| compound | system | method | remark | result |
|---|---|---|---|---|
| amorphous phase of In-Ga-Zn-O with 5:1:6 cation stoichiometry | O atom (bonded to 4 Zn; 3.29 Å from the defect) at an O vacancy holding one H (charge +1; as H on metal; the missing O was bonded to 1 In, 1 Ga and 1 Zn; nearest metals Ga at 1.8 Å, Zn at 2.0 Å, In at 2.5 Å, Zn at 3.3 Å and In at 3.8 Å) | DFT (r2SCAN) | such values missed their lab check; a learned potential made the glass | ¹⁷O NMR quadrupolar coupling parameter C_Q 2.39 MHz; EFG asymmetry parameter η 0.76 |
| amorphous SiO2 with 4.1 OH per nm² | reaction C3H9OSi* + H* → C3H10OSi at a full inhibitor layer of (dimethylamino)trimethylsilane (bound by SiMe3(NMe2) + H* → SiC3H9* + C2H7N; 2.8 per nm²), 1.45 nm² cell | transition-state theory on HSE06-D3(BJ)//r2SCAN+rVV10 | r2SCAN+rVV10 missed its lab check on layers' densities and losses; a lower path may exist; an unconfirmed saddle; one patch of a glass that a learned potential made; the slab has a lower form; with estimated vibrations | Arrhenius parameter Ea for the forward rate constant at 250 °C 1.63 eV; base-10 logarithm of the forward rate constant in s⁻¹ at 250 °C -2.2; log10(k_rev/s⁻¹) at 250 °C 11.2 |